Formula; Theory; Shortest bond from adsorbate O to surface Ru [Å]; Shortest bond from adsorbate C to surface Ru [Å]; Longest O-C bond length within the adsorbate [Å]; C-H bond length within the adsorbate [Å]; O-H bond length within the adsorbate [Å]
HCOOH adsorbed on Ru(10-11); rev-vdW-DF2; 2.08; 2.12; 1.45; 1.11; 0.99